1. rock salt vanadium(II) oxide in Fm-3m: DFT (PBE) calculated least direct gap 0.81 eV
2. germanium (Ge), r2SCAN-optimized structure: G0W0 from r2SCAN calculated least direct gap 0.77 eV